{"compound": "monoclinic ordered In0.5Al0.5As0.25Sb0.75", "space_group": "Cm", "system": "Ge replacing As (next to 3 Al and 1 In), 1 in 6", "method": "LDA", "remark": "doubtful: it includes the strain energy of another functional's geometry", "substitution energy [eV]": 0.86}
{"compound": "Ca3Ag3Ga", "space_group": "P-1", "system": "Al substituting for Ga, 1 in 4", "method": "PBEsol", "substitution energy [eV]": 0.28}